Compound  Symmetry  Functional  Result
cesium hexabromotantalate(V)  R$\bar{3}$  r²SCAN+rVV10  theoretical density 5.02 g/cm³; energy relative to competing phases 12 meV/atom; cohesion energy 3.61 eV per atom
CdIn2S4  P-42m  DFT-r2SCAN  shear modulus 18 GPa; elastic modulus (E) 46.7 GPa